Simulation summary

tungsten technetium silicide W7Tc2Si in P4/mmm, face: (1 1 0), element: Si by r2SCAN => surface energy of the most stable (110) termination 3.06 J m⁻², work function of the most stable (110) termination 4.80 eV, top-view silicon content of the (110) facet 10 %
magnesium indium telluride MgIn2Te4 in I-4, face: (1 1 0) by r2SCAN+rVV10 => surface energy of the most stable (110) termination 0.46 J m⁻²
Ba4Sb6O19 in I23, face: (1 1 0) by r2SCAN => surface energy of the most stable (110) termination 0.90 J m⁻²
gadolinium bismuth oxide Gd4Bi2O9 in I4/m, face: (1 1 0) by r2SCAN => surface energy of the most stable (110) termination 0.68 J m⁻²